Computed values

Task: estimate the r²SCAN+D3(BJ)-ATM+SOC result for Al2VTi3C2 (P3m1).
Answer: density of states within about 0.2 eV of the Fermi level 0.404 states/eV per atom

Task: estimate the optB88-vdW result for PbTiZrN2 (Cmcm).
Answer: density of states within about 0.2 eV of the Fermi level 0.311 states/eV per atom

Task: estimate the rMS-RPBEl result for Al2PtHf6 (P-62m) (-3% biaxial strain in the (11-20) plane, other dimensions held).
Answer: density of states within about 0.2 eV of the Fermi level 0.807 states/eV per atom, energy relative to the unstrained cell 35.30 meV/atom and mean in-plane stress, positive in tension -9.883 GPa

Q: What does WC give for CuAu (P213)?
A: The density of states within about 0.2 eV of the Fermi level is 0.356 states/eV per atom.